Compound, Space group, Case, Functional, Remark, Lowest optical phonon frequency at Γ (imaginary shown as negative) [cm⁻¹]
YAlN2, R-3m, -, PW91, -, 164.2
NiPtCu, P3m1, -, PET-OMat-S (machine-learned potential), -, 86.27
ordered CuS0.5Se0.5, R3m, -, MACE-MPA-0 (machine-learned potential), -, 61.17
cubic LaAlO3, Pm-3m, "+2.4% biaxial strain in the (001) plane, other dimensions held", CHGNet 0.3.0 (machine-learned potential), -, -78.90
Rb4SrSe2F2, P4/mmm, -, PET-MAD-S 1.6+D3(BJ) (machine-learned potential), -, -47.37
NbSe2, -, isolated sheet, CHGNet 0.3.0 (machine-learned potential), -, 77.48
Ge3As4, P31c, -, PET-MAD-S 1.6 (machine-learned potential), -, 45.02
α-GeTe, -, -, DFT-PBEsol, -, 73.99
GaInN2, R3m, -, DFT-PBEsol, -, 102.9
CdZnSSe, P3m1, "+2% (0001) biaxial strain, out-of-plane dimension fixed", DFT-PBE, -, 49.27
SrAuAs, P6_3/mmc, +3% (10-10) biaxial strain, DFT-PBE, "doubtful: the k-mesh, or the interpolation on it, may be too coarse", 40.54
PtSi, P213, -, SevenNet-0 (machine-learned potential), -, 15.37
Ta2HfSi6, C222, -, PET-OMAD-S (machine-learned potential), -, 102.6
ordered AlP0.5As0.5, P-4m2, lattice fixed to that of Ga2PAs, GFN1-xTB (tight binding), -, 69.35
B2 MgLa, -, -2% (001) biaxial strain, PET-OMAD-S (machine-learned potential), -, 188.1
layered alpha-LiAlO2, -, +0.5% (0001) biaxial strain, rigid-ion Morse (force field), -, 293.6